First-principles data

monoclinic RbNaZnS2 (100) surface in C2/c, 10.1 Å film; DFT (PBEsol); VBM depth below vacuum: 4.81 eV
orthorhombic In5PAs3Sb (100) surface in Imm2, 8.7 Å film; DFT (PBEsol); VBM depth below vacuum: 4.72 eV
rhombohedral CaZrNi2Sb2 (11-20) surface in R3m, 8.7 Å film; LDA+U; VBM depth below vacuum: 4.03 eV
Mg2AgGaS4 in I-42m, (100) surface, 11.4 Å film; r2SCAN meta-GGA; VBM depth below vacuum: 6.49 eV